DFT results

DFT (r2SCAN) gives neutral V_Pt (next to 10 Mo and 2 W) in WMo8Pt3 (space group #10) (24-atom cell, from the pure elements) a formation enthalpy of 4.18 eV.